First-principles data

[PBE+D3] dhcp aluminium, (0001)-oriented surface, 11.6 Å thick film: work function = 4.09 eV; vs experiment: Al (phase not stated): work function 4.3 eV (typical value, very clean surface)